First-principles data

Task: estimate the r²SCAN result for CrTa4NbC6 in No. 10.
Answer: lattice constant a 5.420 Å, lattice constant b 3.143 Å, lattice constant c 7.675 Å, density 11.95 g/cm³, mean distance to the nearest neighbour 2.186 Å and β of the conventional cell 90.00 °

Q: What does GGA-PBEsol give for CoNi4 in No. 166 (+2.4% strain applied along the [0001] axis)?
A: The lattice constant a is 2.434 Å, the lattice constant c is 30.75 Å, the density is 9.273 g/cm³, the mean distance to the nearest neighbour is 2.434 Å, the shortest distance from Co to its first shell of neighbours is 2.434 Å and the longest distance from Co to its first shell of neighbours is 2.472 Å.